At the r2SCAN meta-GGA level, Ta4Ti5 (I4/mmm) shows an energy of formation of 0.11 eV/atom. According to PET-OMat-S (machine-learned potential), UNi2B2C (I4/mmm) has an energy of formation of -0.42 eV/atom. At the HSE06 hybrid DFT level, CsGdO2 (P6_3/mmc) (remark: doubtful: it includes the strain energy of another functional's geometry) shows an energy of formation of -2.65 eV/atom. According to vdW-DF-cx, Sc2HfPd (P4/mmm) has an energy of formation of -0.43 eV/atom. At the r2SCAN meta-GGA level, ZrIr2Co (P4/mmm) shows an energy of formation of -0.53 eV/atom. According to DFT-LDA, V5In4 (I4/mmm) (remark: doubtful: it includes the strain energy of another functional's geometry) has an energy of formation of 0.25 eV/atom. At the AM05 level, AgTi7 (Fm-3m) (remark: doubtful: it includes the strain energy of another functional's geometry) shows an energy of formation of 0.09 eV/atom. At the rev-vdW-DF2 level, TaV2S3Se3 (Cm) shows an energy of formation of -0.92 eV/atom. According to rVV10, Bi4SSeTe4 (Cm) has an energy of formation of -0.27 eV/atom. According to AM05, Sr2Ni4Mg3Zn3 (Cmmm) has an energy of formation of -0.09 eV/atom. According to SevenNet-0 (machine-learned potential), Zn2CdSnO4 (Imm2) has an energy of formation of -1.08 eV/atom. At the SevenNet-0 (machine-learned potential) level, ZrPt2 (Immm) shows an energy of formation of -1.02 eV/atom.